1. CrMn2Si (space group P4/mmm, tetragonal), point defect V(Cr)×, 32-atom simulation cell: r2SCAN (remark: doubtful) spin polarization around the Fermi energy -69.36 %, maximum spin magnetic moment on a single atom 2.037 Bohr magnetons
2. Ca2MgPt2, (100) film, approximately 9 Å thick: HISS E_vac − EF 3.23 eV
3. B-tantalum(V) oxide, point defect Ir(Ta), 25% Ir-doped: HISS computed electronic gap between occupied and empty levels 1.933 eV, net spin magnetic moment per cell 2 Bohr magnetons, maximum spin magnetic moment on a single atom 1.032 Bohr magnetons
4. ScZrPSe (space group R3m, rhombohedral), (11-20) face, 5.5 Å thick: v2-sregTM E_vac − EF 3.70 eV
5. ScCuIn (space group P-62m), (10-10) surface, 6.3 Å film: r2SCAN average nearest-neighbor distance ⟨dNN⟩ 2.719 Å, film thickness (nucleus to nucleus) 4.878 Å, minimum interatomic distance 2.644 Å
6. ScCu4Al (space group F-43m, cubic), point defect Sn(Al), site fraction 1/4: MACE-MPA-0 (machine-learned potential) substitutional energy 0.19 eV
7. BiTeO4 (space group Cc, monoclinic): HSE06 computed largest eigenvalue gap in the neighborhood of the Fermi level 3.795 eV, computed electronic gap between occupied and empty levels 3.795 eV
8. SrSiV2O8 (space group P-3, trigonal), (10-10) face, 9.2 Å thick: HSE06 (remark: doubtful: it includes the strain energy of another functional's geometry) surface energy 0.70 J m-2
9. BaAg2GeSe4 (space group I-42m, tetragonal): r2SCAN ρ 5.724 g/cm³, average nearest-neighbor distance ⟨dNN⟩ 2.577 Å, cell parameter a 7.154 Å, cell length c 8.407 Å, average Se nearest-neighbor distance 2.363 Å; vs expt.: BaAg2GeSe4 (orthorhombic, I222): density = 5.687 g/cm³ (calculated from X-ray cell)
10. wurtzite zinc telluride (space group P63mc, hexagonal), point defect Bi(Zn), site fraction 1/18: PBEsol (remark: doubtful: the moment doesn't fit the electron count, so bands are partly filled on this k-mesh) net spin magnetic moment per cell 0.750 Bohr magnetons, maximum spin magnetic moment on a single atom 0.174 Bohr magnetons
11. orthorhombic-I zirconium oxide, (010) face, 10.0 Å thick: HSE06 average nearest-neighbor distance ⟨dNN⟩ 2.055 Å, film thickness (nucleus to nucleus) 9.261 Å, minimum interatomic distance 1.966 Å
12. Y2Pt4InGe3 (space group C222, orthorhombic): PBEsol cell parameter a 5.748 Å, unit-cell parameter b 5.800 Å, cell length c 11.17 Å